Computed values

At the PET-OMat-S (machine-learned potential) level, orthorhombic ZrTiMo2Si4 (#25) shows a formation energy of -0.34 eV per atom.